DFT results

V3Sb in contact with InP (110) by r²SCAN with HSE06 band edges (remark: this method failed its lab check) => n-type barrier height 0.51 eV, p-type barrier height 0.83 eV
Al in contact with H-terminated diamond (110) by r²SCAN with HSE06 band edges (remark: this method failed its lab check) => n-type barrier height 4.91 eV, p-type barrier height 0.38 eV
Ti5Si3 on GaSb(001) by r²SCAN with HSE06 band edges (remark: this method failed a lab check: a barrier's change between two contacts on one III–V crystal; this method failed a lab check: a barrier's change between two nitrides or other such compounds on Si or Ge) => n-type barrier height 0.45 eV, p-type barrier height 0.09 eV
hexagonal NbSi2 (10-10) on a sulvanite-type Cu3VSe4 (110) substrate by r²SCAN+rVV10 with HSE06 band edges (remark: this method failed a lab check: a barrier's change between two metals on one substrate) => n-type barrier height 0.77 eV, p-type barrier height 0.93 eV
Pm-3m PrCd(100) on Ia-3 Mg3P2(100) by r²SCAN+rVV10 with HSE06 band edges (remark: this method failed a lab check: a barrier's change between two metals on one substrate; 4f levels left out) => n-type barrier height 0.62 eV, p-type barrier height 1.61 eV
TiN (001) bonded to Ta2O5 (111) (B-type pentoxide type) by r²SCAN+rVV10 with HSE06 band edges => n-type barrier height 0.77 eV
TaN (10-11) [P-62m] on an orthorhombic BaSiN2 (010) substrate by r²SCAN+rVV10 with HSE06 band edges (remark: this method failed a lab check: a barrier's change between two metals on one substrate) => n-type barrier height 3.66 eV, p-type barrier height 0.48 eV
LaTe in contact with Si (111) by r²SCAN with HSE06 band edges (remark: this method failed its lab check) => n-type barrier height 0.70 eV, p-type barrier height 0.41 eV
1L GaSe/CuZn (110) by r²SCAN+rVV10 with HSE06 band edges (remark: this method failed a lab check: a barrier's change between two contacts, against spectra) => n-type barrier height 0.948 eV, p-type barrier height 2.04 eV
α-Ti3AlC2 (0001) on a paraelectric BaAl2O4 (0001) substrate by r²SCAN+rVV10 with HSE06 band edges (remark: this method failed a lab check: a barrier's change between two metals on one substrate) => n-type barrier height 0.82 eV, p-type barrier height 4.81 eV
TaN in contact with CdS (10-10) by r²SCAN with HSE06 band edges (remark: this method failed a lab check: a barrier's change between two contacts on one III–V crystal; this method failed a lab check: a barrier's change between two nitrides or other such compounds on Si or Ge) => n-type barrier height 0.20 eV, p-type barrier height 1.97 eV
NbPt2 in contact with AlN (000-1) by r²SCAN with HSE06 band edges (remark: this method failed its lab check) => n-type barrier height 2.88 eV, p-type barrier height 2.73 eV
Zr3Au on 6H-SiC(0001) by r²SCAN with HSE06 band edges (remark: this method failed its lab check) => n-type barrier height 0.86 eV, p-type barrier height 2.05 eV
Pm-3m TbHg(110) on P-4m2 InGaSb2(100) [zincblende (110)] by r²SCAN+rVV10 with HSE06 band edges (remark: this method failed a lab check: a barrier's change between two metals on one substrate; 4f levels left out) => n-type barrier height -0.11 eV, p-type barrier height 0.22 eV
ZrGe2 in contact with SiGe (001) by r²SCAN with HSE06 band edges => n-type barrier height 0.59 eV, p-type barrier height 0.44 eV
RuO2 in contact with ZnSe (001) by r²SCAN with HSE06 band edges (remark: this method failed a lab check: a barrier's change between two contacts on one III–V crystal; this method failed a lab check: a barrier's change between two nitrides or other such compounds on Si or Ge) => n-type barrier height 1.92 eV, p-type barrier height 0.37 eV
VSb2 in contact with GaSb (001) by r²SCAN with HSE06 band edges (remark: this method failed its lab check) => n-type barrier height 0.46 eV, p-type barrier height 0.08 eV
cubic VN (100) on a tetragonal CuAlS2 (110) substrate by r²SCAN+rVV10 with HSE06 band edges (remark: this method failed a lab check: a barrier's change between two metals on one substrate) => n-type barrier height 1.77 eV, p-type barrier height 1.36 eV
In (101) bonded to ScPO4 (100) (zircon type) by r²SCAN+rVV10 with HSE06 band edges => n-type barrier height 1.82 eV
WN in contact with β-Ga2O3 (001) by r²SCAN with HSE06 band edges (remark: this method failed its lab check) => n-type barrier height 0.57 eV, p-type barrier height 3.62 eV
interfacial sulfur impurity on germanium lattice sites, NiGe(010) on Ge(001), 1.55×10¹⁴ atoms/cm² by DFT-r2SCAN (remark: the Fermi level reaches a band edge; an idealized interface; this method failed its lab check) => Schottky barrier height for electrons, φBn 0.36 eV, SBH for holes 0.00 eV
NaCl-type HoAs (100) on a cubic CdSe (100) substrate by r²SCAN+rVV10 with HSE06 band edges (remark: this method failed a lab check: a barrier's change between two metals on one substrate; 4f levels left out) => n-type barrier height 0.04 eV, p-type barrier height 1.35 eV
Fe3Si in contact with InP (110) by r²SCAN with HSE06 band edges (remark: this method failed a lab check: a barrier's change between two contacts on one III–V crystal; this method failed a lab check: a barrier's change between two nitrides or other such compounds on Si or Ge) => n-type barrier height 0.44 eV, p-type barrier height 0.89 eV
RhGa in contact with ZnO (0001) by r²SCAN with HSE06 band edges (remark: this method failed its lab check) => n-type barrier height -0.40 eV, p-type barrier height 2.90 eV